crystal; system; method; remark; result
freestanding (101)-oriented monoclinic ZrO2 (P21/c) thin film with a thickness of 5 cation layers; clean slab; r²SCAN+rVV10; "not checked against measurements; the k-mesh can miss a band edge"; "ionization energy averaged over both surfaces 6.61 eV; mean electron affinity of the two faces 2.17 eV; calculated energy band gap (counting any surface states) 4.43 eV"
a free-standing (001) film of 8 cation layers cut from tetragonal (P42/nmc) HfO2; indexed on a 3.6 × 3.6 × 5.2 Å cell, in-plane lattice relaxed, with areas as cut, bare; one-shot HSE06 on r²SCAN+rVV10 orbitals and geometries; "not checked against measurements; the film left that phase as it relaxed, and what it became depends on the search; the k-mesh can miss a band edge"; "ionization energy averaged over both surfaces 9.23 eV; mean electron affinity of the two faces 3.29 eV; calculated energy band gap (counting any surface states) 5.94 eV"
slab model of the orthorhombic Pbcn Hf0.5Zr0.5O2 (111) surface (free-standing, 5 cation layers); 2 H2O adsorbed on each side of the slab per 48 Å² cell, Hf and Zr on alternating planes, indexed to a 4.9 × 5.7 × 5.2 Å bulk cell; r²SCAN+rVV10; "the same calculation in HSE06 missed its lab check; sensitive to the arrangement of H; the k-mesh can miss a band edge"; "ionization energy (IE) from the bulk VBM to the higher of the two faces' vacuum levels 7.81 eV; IE from the bulk valence band edge (lower-E_vac face) 7.64 eV"